Calculated properties

With GGA-PBEsol, we obtain for Sr2PdNiAs4 [Pm] a DOS within ~0.4 eV of E_F of 0.376 states/eV per atom.
With r²SCAN, we obtain for monoclinic Ta5W5Mo2 [C2/m] a DOS within ~0.4 eV of E_F of 0.566 states/eV per atom.
With r²SCAN, we obtain for a substitutional Al impurity at the Si site in trigonal Zr5Si3 [P-31m] (1 in 18) a DOS within ~0.4 eV of E_F of 0.483 states/eV per atom.
With GGA-PBEsol, we obtain for a substitutional Hf impurity at the Ti site (next to 7 Co and 7 Ti) in rhombohedral Ti4Co3 [R-3] (1 in 16) a DOS within ~0.4 eV of E_F of 1.176 states/eV per atom, a spin polarisation of the electronic states near the Fermi level of 5.87 %, a total magnetic moment per cell of 4.61 Bohr magnetons and a largest local spin magnetic moment μ_spin of 0.471 Bohr magnetons.
With GGA-PBEsol, we obtain for a substitutional Ag impurity at the Ir site in monoclinic Ir2Ni8Zn [C2/m] (1 in 6) a DOS within ~0.4 eV of E_F of 1.559 states/eV per atom, a spin polarisation of the electronic states near the Fermi level of -4.76 % and a largest local spin magnetic moment μ_spin of 0.128 Bohr magnetons.
With HSE, we obtain for the neutral Sb vacancy (7-fold site) in trigonal CaCu6Sb4 [P3] (33-atom cell) a DOS within ~0.4 eV of E_F of 0.258 states/eV per atom.
With GGA-PBEsol, we obtain for tetragonal Ba4Sr5Ir [I4/mmm] a DOS within ~0.4 eV of E_F of 1.151 states/eV per atom.
Calculations on a neutral Al-on-Si antisite defect in trigonal La3PdAl3Si2 [P31m] (27-atom cell) with OFR2 yield a DOS within ~0.4 eV of E_F of 0.488 states/eV per atom.
Calculations on a neutral Rh-on-W antisite defect (site 2 of 2) in orthorhombic WIr2Rh [Amm2] (32-atom cell) with GGA-PBEsol yield a DOS within ~0.4 eV of E_F of 0.748 states/eV per atom.
Calculations on a substitutional Sr impurity at the La site (7-fold site) in rhombohedral La4Ni3Pb4 [R3] (1 in 12) with HSE yield a DOS within ~0.4 eV of E_F of 0.500 states/eV per atom.
With HISS, we obtain for A15 Mo3Ge a DOS within ~0.4 eV of E_F of 0.386 states/eV per atom.
With r2SCAN+rVV10, we obtain for a substitutional Pd impurity at the Pt site (10-fold site) in hexagonal CaPt4Ga6 [P-6m2] (1 in 12) a DOS within ~0.4 eV of E_F of 0.353 states/eV per atom.